Simulation summary

gaseous NF2Cl (name: chlorodifluoroamine) was studied in CCSD(T)//ωB97X-D3(BJ), where its vertical ionization energy equals 12.16 eV.
Ti at the bcc Mo Σ9 (221)[1-10] symmetric tilt GB (solute concentration at the boundary of 1 atom/0.89 nm²) was studied in PBEsol (remark: the same calculation in r2SCAN missed its lab check), where its segregation energy from a substitutional site in bulk Mo (negative if bound) (most stable site) equals -0.21 eV.
the reaction SiI2* → SiI* + I* on Si-terminated tetragonal WSi2(112) was studied in harmonic transition-state theory on rev-vdW-DF2 (remark: this method missed its lab check on barriers; the saddle is mainly another motion than the bond's breaking), where its log10 of the backward rate constant in s⁻¹ (300 °C, per site at unit coverages) equals 9.2 and its log10 of the reaction probability per collision from the gas (300 °C) equals 0.0.
Cu interstitial in a-LaAlO3 (q = +2, average of the lowest-energy sites of the cells) was studied in r²SCAN (remark: a learned potential made the glass), where its Bader charge of Cu equals 1.08 e and its net spin moment equals 1 μB.
gaseous Ir(O2CH)2⁻ (singlet, anion of: bis(formato)iridium) was studied in ωB97M-V//ωB97X-D3(BJ) (remark: a ground state's spin is unsure), where its electronic energy of the triplet relative to the singlet equals 0.10 eV.
Within ωB97X-D3(BJ), gaseous MgBr(NH2)⁻ (doublet, anion of: amidobromomagnesium) is found to have a zero-point energy of 0.664 eV, a lowest harmonic wavenumber of 108 cm-1 and a highest harmonic wavenumber of 3638 cm-1.
Mg-doped m-ZrO2 (P21/c), 3.12 cat% Mg, with 1.56% compensating O vacancies (polar-phase (111) in-plane lattice, ε∥ = +3%, this phase in its lowest-energy epitaxial orientation, single quasirandom Zr31MgO63 supercell) was studied in r2SCAN+rVV10, where its mean Born effective charge of Mg equals 2.30 e, its mean Born effective charge of Zr equals 5.28 e and its mean Born effective charge of O equals -2.63 e.
Within r2SCAN + a Boltzmann size-effect model, B2 AuZn (Pm-3m) ((111) surface orientation, in-plane transport direction orthogonal to [10-1], no grain boundaries, purely diffuse surface scattering) (remark: not checked against measurements; its bulk resistivity comes from a calculation that missed its lab check; the phonons aren't converged; the lattice has imaginary phonons at 295 K in one or more functionals) is found to have a square-wire resistivity at 295 K (5 nm wide) of 25.6 μΩ cm, a square-wire resistivity at 295 K (10 nm wide) of 18.2 μΩ cm and a square-wire resistivity at 295 K (20 nm wide) of 14.2 μΩ cm.
oxygen vacancy (V_O) in amorphous indium zinc oxide with In:Zn = 1:5 (150-atom supercell, sample 4) was studied in DD-PBE0 + transition-state theory with r2SCAN prefactors (remark: a learned potential made the glass; not checked against measurements; the highest saddle's energy is only estimated), where its log10 of the defect's diffusivity in cm²/s (charge +2, at 100 °C) equals -17.3, its log10 of the defect's diffusivity in cm²/s (charge +2, at 200 °C) equals -13.8, its log10 of the defect's diffusivity in cm²/s (charge +2, at 300 °C) equals -11.6 and its log10 of the defect's diffusivity in cm²/s (charge +2, at 400 °C) equals -10.0.
Within HSE06, an O vacancy with added S near the interface of amorphous SiO2 on amorphous InGaZnO4 (model 2) (5.7 Å into the amorphous SiO2 from interface 1) (remark: one site in one model; this method missed its lab check) is found to have a transition level above valence band of amorphous InGaZnO4 (+1/0) of 0.63 eV.
The etch step (*Si)GeHF2 + HF(g) + H2O(g) → *SiH + GeHF3(g) + H2O(g) (HF breaking the last Ge-Si back bond, with H2O as the proton's relay) on slab of Si(111) whose top-layer atoms are each capped with one H (1.15 nm² surface cell) was studied in transition-state theory on RPBE//r2SCAN+rVV10 (remark: r2SCAN+rVV10 missed its lab check on barriers), where its log10 of the rate constant of crossing the barrier in s⁻¹ (from the adsorbed state, 25 °C) equals -21.5.
Within B2GP-PLYP-D3(BJ)//ωB97X-D3(BJ), the gas-phase dissociative electron attachment e⁻ + RhMeF → RhMe⁻ + F (remark: not checked against measurements; spin-contaminated) is found to have a thermochemical threshold energy at 0 K of 3.10 eV.
Within r2SCAN+rVV10, the reaction AsH3(g) → AsH2* + H* (dissociative adsorption) at two bonded surface atoms (bare Ge and bare Ge) on otherwise H-saturated Si(110) (1.25 nm² surface cell) is found to have a length of the new As-Ge bond in the product of 2.46 Å and a length of the new H-Ge bond in the product of 1.54 Å.
An In atom (bonded to 5 O; to 6 O without the defect; 2.29 Å from the defect) at an O vacancy (charge 0; the missing O was bonded to 4 In; nearest metals In at 1.9 Å, In at 2.1 Å, In at 2.3 Å, In at 2.3 Å and In at 3.4 Å) in amorphous phase of In-Ga-Zn-O with 10:1:1 cation stoichiometry was studied in r²SCAN (remark: not checked against measurements; a learned potential made the glass; with the core hole its sign may differ), where its initial-state In 1s binding-energy shift (relative to its element's mean in the defect-free film) equals 0.28 eV and its initial-state In 1s binding-energy shift (relative to the same atom without the defect) equals 0.42 eV.
Within r2SCAN-D4//ωB97X-D3(BJ), the gas-phase dissociative ionization e⁻ + RhF5 → RhF4⁺ + F + 2 e⁻ (remark: not checked against measurements; a ground state's spin is unsure) is found to have a thermochemical threshold energy at 0 K of 14.15 eV.
HCl adsorbed on amorphous InGaZnO4 with 6.9 OH per nm² (coverage 0.86 per nm², reacted: split into Cl (on In) and H (on O), 1 Cl-H bond opened) was studied in HSE06-D3//r2SCAN+rVV10 (remark: not checked against measurements; one small patch, and a learned potential made the glass; the surface is metastable, as it has a lower form; other products may be lower), where its reactive adsorption energy from the gas (negative if exothermic) equals -1.69 eV.
Within r2SCAN+rVV10, the reaction Hf-O + HF → Hf-F + H-O of one molecule with one Hf-O bond in Hf2Si2O5N2 in non-crystalline form (at one representative 2.23 Å Hf–O bond, attacked Hf coordinated by 3 O and 2 N, leaving O by 1 Si and 2 Hf at 117° and 129° to that bond) (remark: a learned potential made the glass; other bonds change too; the molecule falls apart with no barrier) is found to have a zero-point correction to the reaction energy (from the free gas and the empty glass) of 0.10 eV.
Within r2SCAN ΔSCF on r2SCAN+rVV10 geometries, a surface Al atom (bonded to 6 Ru and Al, and to F of the adsorbate; 0.2 Å above the adsorbate-free surface's top heavy atom; one of 2 alike) beside intact adsorbed MoF6 on bare RuAl (110) substrate (at a coverage of 1.00/nm²) (remark: its lab check passed, but had no case like this; partly dissociated, with a bond stretched by over 18%; its calibration, in a metal, may not carry over; at best metastable, as a reacted form is lower) is found to have a core-level Al 2p3/2 binding energy (from the Fermi level, calibrated to one measured line) of 72.35 eV.
an isolated pair of neutral Sr and I atoms (lowest electronic state found, relative to the separate atoms) was studied in scalar-relativistic PBE0 (remark: not checked against measurements), where its interaction energy (2.4 Å apart) equals -1.442 eV and its interaction energy (2.6 Å apart) equals -2.692 eV.
The band of the O-H stretch of hydrogen-bonded OH bonded to Si (the lower in wavenumber of 2 such; one mode per cell) at the reacting site after the step Hf-O-H* + SiCl4 → Hf-O-SiCl3* + HCl (earlier: HfCl4 binds at O-H and loses Cl as HCl, then H2O replaces the grafted group's Cl with OH, releasing HCl (three times)) on α-cristobalite SiO2(101) with a single-silanol density of 4.9 nm⁻² (cell area 1.6 nm²) was studied in PBEsol (remark: not checked against measurements; a dipole slope is far from the other methods'; the product may have lower forms; rough, from few k-points), where its infrared intensity (per cell, summed over both in-plane directions) equals 2300 km/mol.
*AlHCl → *AlH + *Cl on the Al/Ni-terminated NiAl(110) facet was studied in harmonic transition-state theory on rev-vdW-DF2 (remark: this method missed its lab check on barriers; the saddle has no imaginary mode on a rigid slab), where its log10 of the forward rate constant in s⁻¹ (200 °C) equals 5.9, its log10 of the forward rate constant in s⁻¹ (300 °C) equals 7.0, its log10 of the forward rate constant in s⁻¹ (400 °C) equals 7.8 and its log10 of the backward rate constant in s⁻¹ (300 °C, per site at unit coverages) equals 12.2.
Within optB88-vdW//rev-vdW-DF2, the elementary step CHCHCCHO* + O* → CHCHCCO* + OH* on Cu(111) (remark: the same calculation in rev-vdW-DF2 missed its lab check) is found to have an activation barrier from the separately adsorbed reactants of 1.45 eV.
Within r²SCAN, an O atom (bonded to 2 In and 2 Zn; 3.35 Å from the defect) at interstitial H (charge -1; as a hydroxyl; nearest metals Zn at 2.7 Å, In at 2.7 Å, In at 2.8 Å, Zn at 2.8 Å and In at 3.0 Å) in amorphous In-Zn oxide (In:Zn = 1:1) (remark: not checked against measurements; a learned potential made the glass; it may ionize in a larger cell; metals trap two of the electrons, and in HSE06 such forms are almost never as stable as charge +1; includes a lasting rearrangement of the glass; without the cell's charged background, about 0.2 eV higher per unit of positive charge; with the core hole its sign may differ) is found to have an initial-state O 1s binding-energy shift (relative to its element's mean in the defect-free film) of 0.40 eV and an initial-state O 1s binding-energy shift (relative to the same atom without the defect) of 0.47 eV.
Within transition-state theory on r2SCAN+rVV10 with PBEsol's prefactor, a lone Cu adatom on the Ga-alloyed Ru(0001) surface, with Ga in 25% of top-layer sites (remark: not checked against measurements; the slab's magnetism may be an artefact; the added element's arrangement is assumed) is found to have a rate per path of hopping in the easiest direction (25 °C) of 5.9e+06 s⁻¹, a rate per path of hopping in the easiest direction (100 °C) of 7.4e+07 s⁻¹, a rate per path of hopping in the easiest direction (250 °C) of 1.3e+09 s⁻¹ and a rate per path of hopping in the easiest direction (400 °C) of 6.5e+09 s⁻¹.
Zr on Ge's site at the extrinsic stacking fault on (111) in Ge (Fd-3m) (charge 0) was studied in r2SCAN (VASP), where its Bader charge of Zr (on the site nearest the fault plane) equals 1.4 e, its shortest Zr-Ge distance (on the site nearest the fault plane) equals 2.586 Å, its displacement of Zr off its site (on the site nearest the fault plane) equals 1.07 Å, its Bader charge of Zr (far from the fault) equals 1.4 e, its shortest Zr-Ge distance (far from the fault) equals 2.574 Å and its displacement of Zr off its site (far from the fault) equals 0.94 Å.
Within ωB97M-V/SMD//B3LYP-D4 with 12 explicit outer waters, the dissociation of aqueous [Ru(OH)4(H2O)2] into H⁺ and [Ru(OH)5(H2O)]⁻ (remark: this method missed its lab check; the method's mean absolute error on like measurements is 1.6 log units) is found to have a pKa at 25 °C of 7.8 and a standard Gibbs energy of reaction at 25 °C of 44.7 kJ/mol.
adsorbed RhCl(CO)2 on Rh(111) with preadsorbed CO at 7.9 per nm² (surface cell area 1.01 nm²) was studied in RPBE//rev-vdW-DF2 (remark: the same calculation in rev-vdW-DF2 missed its lab check on clean surfaces; an adsorbed state may be short-lived), where its adsorption energy (negative if bound) equals 0.10 eV and its change in adsorption energy from the clean surface (positive if weaker) equals 2.02 eV.
A hafnium interstitial (Hf_i) in m-hafnium oxide (total magnetic moment 1 μB for q = +1 and 0 μB for q = 0, metastable configuration at q = 0) was studied in HSE06 (remark: such barriers missed their lab check, and real ones can be far lower), where its classical capture barrier from the configuration-coordinate curves (electron capture at charge +1) equals 0.02 eV and its Marcus capture barrier (electron capture at charge +1) equals 0.01 eV.
Within optB88-vdW//rev-vdW-DF2, PO/γ-TiAl(110) (Al-terminated) (remark: the same calculation in rev-vdW-DF2 missed its lab check) is found to have a formation energy (against H2O(g), PH3(g) and H2(g)) of -1.73 eV.
Within RPBE on rescaled r2SCAN geometries, an unsupported 4.97-nm-thick nanosheet with (0001) faces, made of tungsten carbide (P-6m2) (35 atomic planes, top and bottom surfaces terminated by tungsten) (remark: its bands differ slightly from the self-consistent ones) is found to have a density of states at the Fermi level of 0.166 states/(eV atom).
Within transition-state theory on r2SCAN+rVV10, the reaction Mg(C5H5)2(g) + H* → MgC5H5* + C5H6(g) (exchange with a surface group; the molecule's C atom bonds to the surface group's H atom, and the rest of the molecule stays on the surface) at a surface N adatom on Al0.25Ga0.75N (0001) growth surface, 2×2, with N adatoms and H surface coverage (1.04 nm² surface cell) (remark: not checked against measurements; a higher saddle may lie on the way; one random arrangement of the alloy; the products lie above the transition state; the saddle covers only a later part of the step) is found to have a log10 of the rate constant of crossing the barrier in s⁻¹ (from the start of the path, 700 °C) of 6.3, a log10 of the rate constant of crossing the barrier in s⁻¹ (from the start of the path, 900 °C) of 7.4 and a log10 of the rate constant of crossing the barrier in s⁻¹ (from the start of the path, 1100 °C) of 8.2.
Within PBEsol, Hf0.5Zr0.5O2 (polar orthorhombic Pca2₁) doped with Y on 12.5% of the cation sublattice and charge-balanced by vacancies on 3.12% of O sites (coherently strained (001) film, 0% biaxial, disorder represented by one Hf14Zr14Y4O62 quasirandom cell, single ferroelectric domain, 1-axis long, 3-axis parallel to the fluorite-referenced polarization) (remark: not checked against measurements) is found to have an elastic constant C44 of 70 GPa, an elastic constant C55 of 58 GPa and an elastic constant C66 of 95 GPa.